DFT results

With DFT-HSE06, we obtain for the vacancy-H pair ($\mathrm{Va_{O}}$–$\mathrm{H_{i}}$) in tetragonal rutile SnO$_2$ (lowest-energy configuration for each charge state) (remark: the pair may not be bound; not checked against measurements) a lowest eigenvalue of the elastic dipole tensor in charge state +3, with the Fermi level at the VBM (positive for lattice expansion) of -0.8 eV, an elastic dipole tensor, middle principal component, q = +3, E$_F$ at VBM, positive if the defect expands the lattice of 8.4 eV and a P$_{max}$(q = +3, E$_F$ = E$_{VBM}$), largest eigenvalue of the elastic dipole tensor (positive = expansion) of 11.3 eV.

Calculations on Al on Si's site in beta-Si3N4 (P63/m) (in its lowest form at each charge) with DFT-HSE06 (remark: not checked against measurements) yield a lowest eigenvalue of the elastic dipole tensor in charge state -1, with the Fermi level at the VBM (positive for lattice expansion) of 5.5 eV, an elastic dipole tensor, middle principal component, q = -1, E$_F$ at VBM, positive if the defect expands the lattice of 8.0 eV and a P$_{max}$(q = -1, E$_F$ = E$_{VBM}$), largest eigenvalue of the elastic dipole tensor (positive = expansion) of 9.3 eV.

With DD-r2SCAN, we obtain for W on Hf's site next to a vacancy of Hf in HfZrO4 (Pc) (an ordered alloy, in its lowest form at each charge) (remark: the supercell may bias an open shell's anisotropy; not checked against measurements) a lowest eigenvalue of the elastic dipole tensor in charge state -3, with the Fermi level at the VBM (positive for lattice expansion) of 1.2 eV, an elastic dipole tensor, middle principal component, q = -3, E$_F$ at VBM, positive if the defect expands the lattice of 11.0 eV and a P$_{max}$(q = -3, E$_F$ = E$_{VBM}$), largest eigenvalue of the elastic dipole tensor (positive = expansion) of 12.6 eV.

With DFT-HSE06, we obtain for Y on C's site in C (Fd-3m) (in its lowest form at each charge) (remark: the spin is unsure) a lowest eigenvalue of the elastic dipole tensor in charge state +1, with the Fermi level at the VBM (positive for lattice expansion) of 34.4 eV, an elastic dipole tensor, middle principal component, q = +1, E$_F$ at VBM, positive if the defect expands the lattice of 48.0 eV and a P$_{max}$(q = +1, E$_F$ = E$_{VBM}$), largest eigenvalue of the elastic dipole tensor (positive = expansion) of 64.0 eV.